According to HSE06, tetragonal CoIn2 (P4/mmm) has an electronic density of states near the Fermi level (within about 0.2 eV) of 0.427 states/eV per atom, an average electron speed at the Fermi level of 7.978 10⁵ m/s, a Voigt–Reuss–Hill shear modulus of 49.70 GPa, an E_VRH of 128.4 GPa, a c11 of 184.7 GPa and a c12 of 43.01 GPa. At the vdW-DF-cx level, monoclinic HfWS2Se2 (C2/m) shows an electronic density of states near the Fermi level (within about 0.2 eV) of 0.559 states/eV per atom. According to r²SCAN+rVV10, NiFe3 (Pmmm) has an electronic density of states near the Fermi level (within about 0.2 eV) of 0.645 states/eV per atom, an average electron speed at the Fermi level of 4.066 10⁵ m/s, a spin polarisation in the vicinity of the Fermi level of -59.32 % and a maximum site-projected spin moment of 2.972 Bohr magnetons. According to HSEsol, hexagonal Zn3GaAl (P63mc) (remark: doubtful: the k-mesh, or the interpolation on it, may be too coarse) has an electronic density of states near the Fermi level (within about 0.2 eV) of 0.254 states/eV per atom. At the rSCAN level, cubic MnRhPtAl (F-43m) shows an electronic density of states near the Fermi level (within about 0.2 eV) of 0.281 states/eV per atom, an average electron speed at the Fermi level of 6.727 10⁵ m/s, a spin polarisation in the vicinity of the Fermi level of 38.51 % and a maximum site-projected spin moment of 3.958 Bohr magnetons. At the r²SCAN+rVV10 level, InAl3N3Sb (P3m1) shows an electronic density of states near the Fermi level (within about 0.2 eV) of 0.117 states/eV per atom. At the rev-vdW-DF2 level, tetragonal ScZrV2Sb2 (I4mm) shows an electronic density of states near the Fermi level (within about 0.2 eV) of 0.565 states/eV per atom. According to r2SCAN, monoclinic Ti2Ni3 (C2/m) (lattice parameters set to Ti2Au3 values) has an electronic density of states near the Fermi level (within about 0.2 eV) of 0.873 states/eV per atom.